[rev-vdW-DF2] Sb_Se defect in a free-standing 1T-SnSe2 monolayer (remark: depends on the cell's size; a lower bound, as the guest's own compounds aren't counted; not checked against measurements): formation energy of the neutral defect (Sn-rich, Sb from solid Sb) = 0.47 eV, formation energy of the neutral defect (Se-rich, Sb from solid Sb) = 0.87 eV
[r²SCAN+rVV10] substitutional defect (CH2)_N in an unsupported h-BN monolayer (remark: the same atoms are lower as another defect; a lower bound, as the guest's own compounds aren't counted; not checked against measurements): formation energy in the neutral charge state in the B-rich limit, with C referenced to graphite and H to gas-phase H2 = 2.21 eV, formation energy in the neutral charge state in the N-rich limit, with C referenced to graphite and H to gas-phase H2 = 4.90 eV
[r²SCAN+rVV10] substitutional defect Pb_Mo in an unsupported 2H-MoS2 sheet one monolayer thick (remark: the same atoms are lower as another defect; a lower bound, as the guest's own compounds aren't counted; not checked against measurements): energy of formation when neutral, molybdenum-rich, taking lead from its fcc crystal = 6.75 eV, energy of formation when neutral, sulfur-rich, taking lead from its fcc crystal = 3.98 eV
[r²SCAN+rVV10] Ni_S defect in a free-standing 1T-HfS2 monolayer (remark: not checked against measurements): formation energy of the neutral defect with fcc Ni and α-S as references = 4.29 eV
[HSE06] nearest-neighbor C_Se–C_Se pair on opposite sides of a free-standing 2H-WSe2 monolayer (remark: not checked against measurements): formation energy when neutral (from graphite and solid Se) = 6.38 eV
[rev-vdW-DF2] Si-for-Ge substitution in suspended single-layer GeS with puckered (phosphorene-like) structure (remark: not checked against measurements): formation energy when neutral (from diamond-structure Si and diamond-structure Ge) = 0.55 eV
[rev-vdW-DF2] in-plane O_Te–O_Te neighbour pair in unsupported monolayer 2H-MoTe2 (remark: a lower bound, as the guest's own compounds aren't counted; not checked against measurements): neutral dopant formation energy in Mo-rich conditions with O2(g) as the O reference = -4.30 eV, neutral dopant formation energy in Te-rich conditions with O2(g) as the O reference = -3.77 eV
[r²SCAN+rVV10] Mo-site Re next to a Se-site O in an unsupported 2H-MoSe2 monolayer (remark: not checked against measurements): formation energy when neutral (from hcp Re, O2 gas, bcc Mo and solid Se) = 0.41 eV
[rev-vdW-DF2] Cr on Mo's site in free-standing monolayer MoSSe (Janus 2H) (remark: its spin or shape changed in this method; not checked against measurements): neutral formation energy with elemental references body-centred cubic chromium and molybdenum = 0.75 eV
[rev-vdW-DF2] Pt at the P site of monolayer black phosphorus (free-standing) (remark: depends on the cell's size; the same atoms are lower as another defect; not checked against measurements): formation energy when neutral (from fcc Pt and black P) = 0.79 eV, E_form,0 with μ_P from the monolayer and the others from the elements = 0.89 eV
[rev-vdW-DF2] substitutional defect Cd_W in an unsupported 2H-WS2 sheet one monolayer thick (remark: not checked against measurements): E_form (neutral, hcp Cd and bcc W references) = 5.75 eV
[HSE06] OH on Se's site in free-standing monolayer SnSe (puckered) (remark: not checked against measurements): formation energy when neutral (from O2 gas, H2 gas and solid Se) = -0.55 eV
[HSE06] OH on S's site in free-standing monolayer SnS (puckered) (remark: a lower bound, as the guest's own compounds aren't counted; not checked against measurements): formation energy in the neutral charge state in the Sn-rich limit, with O and H referenced to gas-phase O2 and H2, respectively = -1.36 eV, formation energy in the neutral charge state in the S-rich limit, with O and H referenced to gas-phase O2 and H2, respectively = -0.54 eV